r2SCAN+rVV10 predicts that trigonal Se (P3221) (-1.5% uniaxial strain along [11-20]) (remark: doubtful: it relaxed to a cell whose proportions differ from the given one's by over 8%) has an effective mass of electrons of 0.20 m_e.

PET-MAD-S 1.6+D3(BJ) (machine-learned potential) predicts that tetragonal In1 N2 Y1 (P4/nmm) (uniaxial [110] strain of +1.6%) has an average volume per atom of 13.7 Å3/atom.